Computed values

| Compound | Symmetry | Method | Remark | Result |
|---|---|---|---|---|
| Al3N2P | Imm2 | DFT (PBE) | - | mass density 2.905 g/cm³; mean nearest-neighbor separation 1.985 Å; unit cell dimension a 3.344 Å; b lattice parameter 10.14 Å; cell length c 4.716 Å; mean first-shell distance at the Al site 1.948 Å |
| Pb2SbVO6 | Pmm2 | DFT (PBE) | doubtful: it includes the strain energy of another functional's geometry | enthalpy of formation -1.48 eV atom⁻¹ |